cubic BiAlO3, P = 2.5 GPa | r²SCAN+D4 (remark: doubtful: it includes the strain energy of another functional's geometry) | enthalpy with the R3c phase taken as zero: 58.17 meV atom⁻¹